Computed values

NaSnICl2 (space group P21/m) | HSE06 | calculated band gap: 3.50 eV
Sc2O2Se (space group P63/mmc) | r²SCAN | field gradient Vzz (Sc): -0.096 ×10²¹ V/m² | field gradient's asymmetry (Sc): 0.00 | quadrupole coupling size (Sc): 0.510 MHz | highest NQR line (Sc): 0.109 MHz | field gradient Vzz (O): -2.05 ×10²¹ V/m² | field gradient's asymmetry (O): 0.00